First-principles data

Compound, Symmetry, System, Method, Vzz(Co) [10²¹ V/m²], EFG asymmetry parameter η at Co, Absolute value of the ⁵⁹Co quadrupolar coupling [MHz], Highest ⁵⁹Co nuclear quadrupole resonance (NQR) frequency [MHz]
YCo5, Cmmm, element: Co, r2SCAN, -5.48, 0.48, 55.63, 11.64
spinel Co2TiO4, Fd-3m, element: Co, r²SCAN+U+rVV10, 10.48, 0.04, 106.48, 22.81